DFT results

## hexagonal ordered Sn0.5Ge0.5 (P63mc)
GFN1-xTB (tight binding) results
atomic volume: 28.3 A^3/atom

## orthorhombic Re5Al (Cmmm)
optB88-vdW results
atomic volume: 14.9 A^3/atom

## InYTe2 (P4/mmm)
RPA@r2SCAN results
formation energy from the elements: -0.96 eV atom⁻¹

## rhombohedral Nb2TiTa2C5 (R3m), under an applied pressure of 4 GPa
r2SCAN meta-GGA results
unit-cell edge length a: 3.136 Å
c: 38.31 Å
calculated density: 10.01 g/cm^3
mean nearest-neighbor separation: 2.207 Å
minimum first-shell distance around C: 2.178 Å
distance from carbon to the furthest atom in its first coordination sphere: 2.240 Å